Q: What does PBEsol at r2SCAN's lattice give for As on Ga's site next to S on As's site in zinc-blende GaAs (F-43m) (charge +1, C3v symmetry)?
A: The average distance between the defect S and its 3 neighbouring Ga atoms in a supercell of 64 lattice sites sampled at a single k-point is 2.362 Å.